Task: estimate the optB88-vdW//r2SCAN+rVV10 result for the reaction InMe3 → InMe2* + Me* (InMe3 = trimethylindium) at a full inhibitor layer of butanethiol (bound by BuSH → C4H9S* + ½ H2; 5.9 per nm²) on bare Mo(110) (1.54 nm² cell) (remark: not checked against measurements; the inhibitors move aside, over an unknown barrier).
Answer: reaction energy from the separated reactants to the adsorbed products 1.58 eV

Q: What does r2SCAN+rVV10//rev-vdW-DF2 give for COOH* → CO₂* + H* on Ru(0001) (remark: not checked against measurements)?
A: The surface reaction energy ΔE, each adsorbate in its own cell is -0.25 eV.